DFT results

Compound, Space group, Method, "E_mix (ref. Zn2GeSiAs4 and Cd2GeSiAs4, both I-42m) [meV per atom]"
ordered Zn0.5Cd0.5Ge0.5Si0.5As2, "I-4, no. 82", hybrid DFT (HSE06), 6.337